Simulation summary

Calculations on an ordered monolayer of C6H6O (R-OH → RO* + ½ H2, R = phenyl) on bare RuAl(110) (3.19 molecules per nm², 2 per cell) with BEEF-vdW on rev-vdW-DF2 geometries (remark: not checked against measurements; r2SCAN+rVV10's magnetism here may be an artefact) yield a work function of the bare surface of 4.91 eV. Calculations on P21/c HfO2 with 6.25% of the cations replaced by La and 6.25% by P (fully relaxed, single Hf28La2P2O64 SQS) with HSE (remark: not checked against measurements) yield a computed energy gap (counting any defect levels) of 5.6 eV. Calculations on an O atom (bonded to 1 In and 2 Ga at 1.82 to 2.15 Å) in amorphous 2:1:3 indium-gallium-zinc oxide (quenched structure 6, no defects) with r²SCAN (remark: such values missed their lab check; a learned potential made the glass; the sign means little, as η is near 1) yield a ¹⁷O NMR quadrupolar coupling parameter C_Q of 4.59 MHz and an electric-field-gradient (EFG) asymmetry η of 0.96. Calculations on the band of the antisymmetric C-H stretch of CH3 bonded to Si (6 modes per cell) at the reacting site after the step O-H* + SiMe3(NMe2) → O-SiMe3* + HNMe2 on α-quartz SiO2(10-10) with 7.6 vicinal silanols per nm² (simulation cell of 1.3 nm²) with GGA-PBEsol (remark: such values missed their lab check in r2SCAN+rVV10; the product may have lower forms) yield an intensity-weighted ⟨ν̃_harm⟩ of 3040 cm-1. Calculations on a Ga atom (bonded to 5 O at 1.84 to 2.25 Å) in Ga2O3 (amorphous) (quenched structure 6, no defects) with r²SCAN (remark: such values missed their lab check; a learned potential made the glass) yield a C_Q (e²qQ/h) of ⁷¹Ga of -12.3 MHz and an electric-field-gradient (EFG) asymmetry η of 0.10. With HSE06 on r²SCAN geometries, we obtain for a Ga atom (bonded to 4 O; 3.85 Å from the defect) at an O vacancy (charge 0; the missing O was bonded to 1 In, 1 Ga and 2 Zn; nearest metals Zn at 1.8 Å, In at 1.9 Å, Zn at 1.9 Å, Ga at 2.5 Å and Zn at 3.4 Å) in amorphous 1:1:2 indium-gallium-zinc oxide (remark: such values missed their lab check; a learned potential made the glass) a C_Q (e²qQ/h) of ⁷¹Ga of 12.7 MHz. With HSE, we obtain for C_O in alpha-Al2O3 (N↑ − N↓ equivalent to 0 μB at q = +2 and 1 μB at q = +1) (remark: it has rearranged away from the named sites; a lower electronic state was found; one charge is never the lowest (negative U); such energies were too low in their lab check) an E_em for electron capture at q = +2 (vertical, if radiative) of 0.82 eV, a vertical defect-to-conduction-band transition energy, initial charge +1 of 7.51 eV, a vertical optical emission energy, defect to valence band, charge +1 before capture of 0.60 eV and a vertical excitation energy from the VBM to the defect level, initial charge state +2 of 7.30 eV. With r²SCAN molecular dynamics, we obtain for the recoil ejection of MoCl2 from the surface of monolayer of MoS2, then modified (S replaced by Cl: 2.9 per nm²) (kick along the outward normal to the group MoCl2 as a whole with ligands that it shared with its neighbours, which has 4 Mo-S and 4 Cl-Mo bonds to the surface and whose Mo lies 1.90 Å below the highest atom, 1.40 nm² cell at 0 K, one trajectory after a recoil of 13.12 eV) a ΔE_pot at 159.54 fs of 8.52 eV, a ΔE_pot at 199.58 fs of 8.09 eV, a ΔE_pot at 242.05 fs of 9.03 eV and a ΔE_pot at 297.26 fs of 9.27 eV. With r²SCAN on r²SCAN+rVV10 geometries, we obtain for a surface As atom (bonded to 3 Ga, and to Sn of the adsorbate; 0.4 Å below the adsorbate-free surface's top heavy atom) beside intact adsorbed Sn(NMe2)4 on bare (110) face of GaAs (coverage = 0.74/nm2) (remark: partly dissociated, with a bond stretched by over 18%) a ground-state QTAIM charge of As of -0.77 e and a q_Bader(As) with the core hole (hole charge included) of -0.81 e. With r²SCAN, we obtain for a Ga atom (neighbours O at 1.82, 1.86 and 1.95 Å; nearest metal Zn at 2.62 Å; 3.17 Å from the defect) with the most spin in its sphere at an O vacancy holding one H (charge 0; as H on metal; the missing O was bonded to 1 In, 1 Ga and 1 Zn; nearest metals Zn at 2.3 Å, Ga at 2.4 Å, In at 2.6 Å, Ga at 2.9 Å and Zn at 3.1 Å) in amorphous 1:4:1 indium-gallium-zinc oxide (remark: a learned potential made the glass; this form is never the stable one in HSE06) a s-orbital spin population in the atom's PAW sphere of 0.118 electrons, a p-orbital spin population in the atom's PAW sphere of 0.098 electrons and a d-orbital spin population in the atom's PAW sphere of 0.010 electrons. Calculations on the elementary step H2O2_ad → 2 OH_ad on Rh(111) with an O precoverage of 11.9 × 10¹⁴ atoms/cm² (A = 1.01 nm²) with harmonic transition-state theory on rev-vdW-DF2 (remark: this method missed its lab check on clean surfaces' barriers) yield a log10 of the rate constant of the forward reaction in s⁻¹ at 200 °C of 9.0, a log10 of the rate constant of the forward reaction in s⁻¹ at 300 °C of 9.7, a log10 of the rate constant of the forward reaction in s⁻¹ at 400 °C of 10.2 and a log10(k_rev/s⁻¹) at 300 °C, per site at unit coverages of 0.5. With r²SCAN on r²SCAN+rVV10 geometries, we obtain for a surface Ti atom (bonded to 5 O, and to F of the adsorbate; 0.8 Å below the adsorbate-free surface's top heavy atom) beside reacted SiF4 (split into F3Si (on O and Ti) and F (on Ti)) on bare anatase TiO2(101) (coverage 0.86 per nm²) (remark: other products may be lower) a ground-state QTAIM charge of Ti of 2.29 e and a q_Bader(Ti) with the core hole (hole charge included) of 2.09 e. Calculations on polar orthorhombic (Pca21) HfO2 with Y on 12.5% of the cation sites and compensating vacancies on 3.12% of the O sites ((001) film, +2% biaxial strain, Hf28Y4O62 SQS cell, single domain, axis 1 = long axis, axis 3 ∥ P (fluorite reference)) with r²SCAN+rVV10 yield an e33 (clamped-ion) of 0.46 C/m2, an internal-strain contribution to the piezoelectric constant e33 of -2.29 C/m2 and an elastic stiffness coefficient C33, clamped-ion contribution of 409 GPa. Calculations on the reaction 5 MoO2Cl2(g) + 31/2 SiH3N(CH3)2(g) → Mo5Si3(s) + 5/2 SiCl4(g) + 31/2 CH3NCH2(g) + 10 SiO(g) + 31 H2(g) with ωB97M-V with measured sublimation enthalpies and rev-vdW-DF2's formation energy of the solid (remark: this method missed its lab check) yield an enthalpy of reaction at 298 K of 17.25 eV. Calculations on the F dopant at the O site of amorphous In-Ga-O with cation ratio In:Ga = 1:5 (in place of an O atom that had two Ga neighbors at 1.84 and 1.87 Å and one In neighbor at 2.09 Å) with HSE06 (relaxed in HSE06) (remark: a learned potential made the glass; not checked against measurements; one site in one model; one of its charges may have a lower form; includes a lasting rearrangement of the glass) yield a (-/+) CTL below the CBM of -0.54 eV. With r²SCAN ΔSCF, we obtain for an O atom (neighbours Ga at 1.85 Å (which has 3 O), Zn at 1.87 Å (4 O), In at 2.05 Å (5 O); 3.52 Å from the defect) at an O vacancy holding one H (charge -1; as H on metal; the missing O was bonded to 1 In, 2 Ga and 1 Zn; nearest metals Zn at 1.9 Å, Ga at 1.9 Å, In at 2.5 Å, Ga at 2.9 Å and Ga at 3.1 Å) in InGaZnO4 (amorphous) (remark: not checked against measurements; a learned potential made the glass; it may ionize in a larger cell; metals trap two of the electrons, and in HSE06 such forms are almost never as stable as charge +1; includes a lasting rearrangement of the glass; without the cell's charged background, about 0.2 eV higher per unit of positive charge) a core-electron binding energy shift ΔCEBE of O 1s from the O mean in the defect-free film of -0.52 eV.